Calculated properties

Formula  Symmetry  Functional  Shifted branch point energy EBP measured from the valence band edge [eV]
BaCd2P2  P-3m1  derived from HSE06 and from an estimate of the branch point (r2SCAN+rVV10)  0.63